[r2SCAN+D3(BJ)] Cs2Pd3Se4 [Fmmm, orthorhombic]: formation energy from the elements = -0.85 eV/atom